compound	system	functional	remark	minimum energy thermochemically required for the reaction at 0 K [eV]
gas-phase DEA reaction SI2 + e⁻ → SI + I⁻	-	CCSD(T)//ωB97X-D3(BJ)	not checked against measurements	-1.41
electron-induced dipolar dissociation of gaseous HfCl2(NH3) into Cl⁻ and HfCl(NH3)⁺	-	r²SCAN-D4//ωB97X-D3(BJ)	not checked against measurements	7.33
gas-phase DEA reaction SiHClI2 + e⁻ → SiClI2 + H⁻	-	B2GP-PLYP-D3(BJ)//ωB97X-D3(BJ)	not checked against measurements	3.01
electron-induced dipolar dissociation of gaseous AlF(NH2) into F⁻ and Al(NH2)⁺	-	ωB97M-V//ωB97X-D3(BJ)	not checked against measurements	9.88
the gas-phase dissociative ionization e⁻ + tBuCOOH → (CH3)2CC(O)OH⁺ (rearranged) + CH3 + 2 e⁻	parent molecule: pivalic acid	PBE0-D3(BJ)//ωB97X-D3(BJ)	-	10.31
the gas-phase ion-pair formation e⁻ + ScCl3 → ScCl2⁺ + Cl⁻ + e⁻	-	ωB97M-V//ωB97X-D3(BJ)	not checked against measurements	8.68
gas-phase ion-pair formation e⁻ + Se(NHMe)2 → Se(NHMe)⁻ + NHMe⁺ (rearranged) + e⁻	-	r²SCAN-D4//ωB97X-D3(BJ)	not checked against measurements	6.80
the gas-phase dissociative electron attachment e⁻ + SbH2(NH2) → SbH2⁻ + NH2	-	B2GP-PLYP-D3(BJ)//ωB97X-D3(BJ)	not checked against measurements	1.27